DFT results

WRhPt [Imm2], (110) surface, 8.9 Å film by r2SCAN+SOC (remark: doubtful: it includes the strain energy of another functional's geometry) -> surface energy 2.46 J/m2
AgBa2Ga4Ge3 [P-4m2, tetragonal], neutral Ba-site vacancy (VBa), supercell size: 30 atoms by r2SCAN -> density of states within about 0.4 eV of the Fermi level 0.326 states/eV per atom
(110) CuGaOS surface [P21/c, monoclinic], thickness t = 8.9 Å by optB86b-vdW -> theoretical band gap 1.05 eV
(010) Hf2N6Sc3Zr surface [C2/m, monoclinic], thickness t = 4.8 Å by HSEsol (remark: doubtful: it includes the strain energy of another functional's geometry) -> surface energy 3.50 J/m2
(11-20) CoCuRu2 surface [P-6m2, hexagonal], thickness t = 6.5 Å by PBEsol -> density of states within about 0.2 eV of the Fermi level 1.178 states/eV per atom, spin polarisation near the Fermi level 1.65 %, largest spin moment on one atom 1.665 μB
(010) Cu5Ni surface [Amm2, orthorhombic], thickness t = 3.8 Å by r2SCAN+rVV10 -> work function 4.56 eV
AmOCl (americium(III) oxychloride) [P4/nmm, tetragonal], neutral O-site vacancy (VO), supercell size: 24 atoms by HISS -> net spin moment of the cell 50 μB, largest spin moment on one atom 5.461 μB
RhRu5 [C2/m, monoclinic] by BEEF-vdW -> density of states within about 0.4 eV of the Fermi level 0.921 states/eV per atom
(10-10) CoPd surface [P-3m1, trigonal], thickness t = 4.6 Å by HSE06 -> work function 4.73 eV
(11-20) BaGaPd2 surface [R-3m, rhombohedral], thickness t = 4.4 Å by optPBE-vdW (remark: doubtful: it includes the strain energy of another functional's geometry) -> surface energy 0.85 J/m2
(100) Pd3Rh surface [I4/mmm, tetragonal], thickness t = 3.9 Å by PBEsol (remark: doubtful: the average over energy may be far from the value at the Fermi level itself, and can even change the other way) -> density of states within about 0.2 eV of the Fermi level 2.158 states/eV per atom
MgPd2Zr, (110) thin film, around 9 angstroms thick, outermost magnesium swapped out for tin by PBEsol -> work function 4.20 eV
Ce2MgSi2 [P4/mbm, tetragonal], Mg-site Zn (ZnMg), site fraction 1/6 by PBEsol (remark: doubtful: the average over energy may be far from the value at the Fermi level itself, and can even change the other way) -> spin polarisation near the Fermi level 42.92 %
1T-palladium diselenide, ultrathin sheet, 4L by HSEsol -> density of states within about 0.2 eV of the Fermi level 0.273 states/eV per atom
(100) Bi2PdY surface [P4/nmm, tetragonal], thickness t = 9.2 Å by r2SCAN -> mean distance to the nearest neighbour 2.880 Å, distance between the film's outermost nuclei 8.248 Å, shortest distance between two atoms 2.745 Å
(100) InMgPt2 surface [I4/mmm, tetragonal], thickness t = 8.3 Å by r2SCAN+rVV10 (remark: doubtful) -> density of states within about 0.2 eV of the Fermi level 0.397 states/eV per atom
(11-20) CdO6TeTi surface [P312, trigonal], thickness t = 5.2 Å by HSE06 -> theoretical band gap 3.69 eV
NScSnTi [P63mc, hexagonal], neutral Ti-on-Sn antisite (TiSn), supercell size: 32 atoms by r2SCAN -> mean outward shift of the defect site's first shell of neighbours -0.004 Å, largest shift of a host atom 0.063 Å
SrMgPt2Si2 [P-3m1], (10-10) surface, 11.0 Å film by PBEsol -> work function 4.53 eV
BrHHfSe [R3m, rhombohedral], ultrathin sheet, 1 ML by BEEF-vdW (remark: doubtful) -> electron affinity 4.17 eV
CaPS3 [R-3, rhombohedral], ultrathin sheet, 2L by rVV10 -> hole mass (harmonic mean over directions) 2.291 m_e
(11-20) BiSe2Ti surface [P-6m2, hexagonal], thickness t = 5.2 Å by r2SCAN (remark: doubtful) -> spin polarisation near the Fermi level 44.01 %
K4Cu2SbBi [Amm2], Si substituting for Sb, 1 in 4 by DD-RSH-CAM (remark: doubtful) -> theoretical widest gap near the Fermi level 0.764 eV, theoretical gap between filled and empty levels 0.764 eV
YRhAu2 [I4/mmm] by PBEsol -> density of states within about 0.2 eV of the Fermi level 0.314 states/eV per atom, mean Fermi velocity 4.525 10⁵ m/s